DFT results

BaHf2SnO6 (space group R3m) was studied in r²SCAN+rVV10, where its highest hole effective mass in any crystal direction equals 1.45 m_e, its vertical energy spacing from the valence band edge to the next band below equals 1.08 eV, its smallest splitting between the lowest and next conduction bands near the conduction band minimum equals 0.00 eV, its smallest energy separation to the next band among states near the valence band maximum equals 0.98 eV, its mean effective mass m* of the heavier charge carrier equals 1.23 m_e and its ⟨m*⟩(heavier carrier)/⟨m*⟩(lighter carrier) equals 1.51.
Ba4O3Cl2 (space group P-62m, no. 189) was studied in HSE, where its computed band gap equals 2.64 eV.
Within r²SCAN+rVV10, MgI3(SCN) (space group Pmn21, no. 31) is found to have a volume per atom of 30.3 Å³/atom.
Within DD-r²SCANH with spin-orbit coupling, CaLu2Te2Br4 (space group C2/m, no. 12) is found to have a computed band gap of 3.28 eV.
Within r²SCAN+rVV10, Zn2Si2O3(BO3)2 (space group P-4, no. 81) is found to have a lowest optical phonon frequency at Γ of 48 cm-1 and a frequency of the highest optical mode at the Γ point (LO–TO splitting included) of 1492 cm-1.
Within r²SCAN with spin-orbit coupling, SnTa2Se4 (space group R3m, no. 160) is found to have an average band spin splitting at the Fermi energy calculated with r2SCAN of 72 meV.
Tl2HgBr4 (space group P4/mmm, no. 123) was studied in r²SCAN+rVV10, where its computed band gap equals 1.89 eV.
Within HSE, K4CaZnTe4 (space group I222, no. 23) is found to have a computed band gap of 2.95 eV.
Within r²SCAN, Cs3TlF6 (space group P21/c, no. 14) is found to have a formation energy per atom of -2.65 eV per atom.
Within r²SCAN+rVV10, NaAsS2 (space group P21/c, no. 14) is found to have a theoretical density of 2.96 g/cm3 and a crystal binding energy relative to isolated atoms of 3.30 eV per atom. In experiments on it, the density is 2.86 g/cm³ (monoclinic, directly measured density).
KCuHfTeS2 (space group Cmcm, no. 63) was studied in r²SCAN, where its computed band gap equals 0.09 eV.
BaMg2Sb2 (space group P-3m1, no. 164) (temperature: 600, carriers: holes, doping: 19) was studied in r²SCAN, where its hole mobility μ_h at 600 K along the second-highest-mobility axis (AMSET) equals 27 cm²/(V s), its POP share of the total hole scattering rate at 600 K (pure crystal) equals 93 %, its hole mobility at p = 10¹⁹ cm⁻³ and 600 K (AMSET) equals 43 cm²/(V s), its AMSET electrical conductivity at 600 K for a hole concentration of 10¹⁹ cm⁻³ equals 68 S/cm and its hole deformation potential equals 2.7 eV.